In₇Te₁₀ in No. 155 / HSE06 hybrid DFT / calculated lowest direct band-gap energy E_dir 1.777 eV
SiSn in No. 156, -2.25% (0001) biaxial strain / TASK / calculated lowest direct band-gap energy E_dir 1.382 eV
AuVF₆ in No. 148, fixed AgVF₆ cell / WC / calculated lowest direct band-gap energy E_dir 0.943 eV
2H-YCuO2 in P63/mmc, -1.2% biaxial strain in the (10-10) plane / HSE06 hybrid DFT / calculated lowest direct band-gap energy E_dir 4.059 eV / directional harmonic mean hole mass ⟨1/mh*⟩⁻¹ 2.635 m0
Mg₄ZnS₅ in No. 160, uniaxial strain ε = -1.5% along [112̄0] / HSE06 hybrid DFT / calculated lowest direct band-gap energy E_dir 3.868 eV / elastic strain energy 1.072 meV per atom / uniaxial stress σ (positive in tension) -1.014 GPa
Sc₆YInAl₄N₁₂ in No. 8 / GW (G0W0@r²SCAN) / calculated lowest direct band-gap energy E_dir 3.599 eV
BAl₄P₄As in No. 82 / DD-r²SCANH / calculated lowest direct band-gap energy E_dir 2.639 eV
In₅GaP₆ in No. 156 / GW (G0W0@PBE) / calculated lowest direct band-gap energy E_dir 1.101 eV
Ca₃In₂O₆ in No. 139, 6 GPa / HSE06 hybrid DFT / calculated lowest direct band-gap energy E_dir 3.524 eV / 50th-percentile optical transition energy 9.244 eV
CsLaTi2O6 in P4/mmm / HSE06 hybrid DFT / calculated lowest direct band-gap energy E_dir 3.037 eV
PbHg₃Te₄ in No. 215 / HSE06 hybrid DFT / calculated lowest direct band-gap energy E_dir 1.143 eV / directional harmonic mean hole mass ⟨1/mh*⟩⁻¹ 0.890 m0
SnGe₃O₈ in No. 12, uniaxial strain ε = -2% along [100] / HSE06@PBE / calculated lowest direct band-gap energy E_dir 3.219 eV